Computed values

When gaseous Hf(MeCp)2Me(OMe)⁻ (doublet, anion of: methoxo(methyl)bis(methylcyclopentadienyl)hafnium) is calculated with ωB97X-D3(BJ) (remark: more diffuse functions might bind the anion more; the ion is at best metastable), the MeCp-Hf-MeCp angle is 135 degrees, the smallest MeCp-Hf-O angle is 106 degrees and the largest MeCp-Hf-O angle is 107 degrees.